With HSE06, we obtain for β-Ge3N4 in #176 (-2% biaxial strain in the (10-10) plane) a computed smallest direct gap of 3.873 eV.
Calculations on RbZnP in #194 with DD-RSH-CAM yield a computed smallest direct gap of 1.642 eV.
Calculations on BiSbS2F2 in #31 with SCAN+rVV10 yield a computed smallest direct gap of 1.895 eV.
With GW (G0W0@HSE06), we obtain for NaPt2Te3 in #166 a computed smallest direct gap of 1.042 eV.
With r2SCANh, we obtain for Mg3Zn3S4Te2 in #156 a computed smallest direct gap of 1.217 eV.
Calculations on InSbV2O8 in P2 with AK13 yield a computed smallest direct gap of 2.806 eV.
With HSE06, we obtain for LuScNb2O8 in #8 a computed smallest direct gap of 5.393 eV.
With HSE06, we obtain for ordered Sc0.5In0.5N in #166 (at 6 GPa) a computed smallest direct gap of 3.913 eV.
With mBJ, we obtain for ordered Zn0.5Cd0.5Se0.25Te0.75 in #5 a computed smallest direct gap of 1.921 eV.
With r2SCAN50, we obtain for ordered In0.75Ga0.25P0.75As0.25 in #6 (-0.75% biaxial strain in the (001) plane) a computed smallest direct gap of 3.484 eV.
Calculations on Li2AlBS4 in I-4 with rSCAN yield a computed smallest direct gap of 3.482 eV.
With WC, we obtain for Mg4TaPN6 in #8 a computed smallest direct gap of 2.613 eV.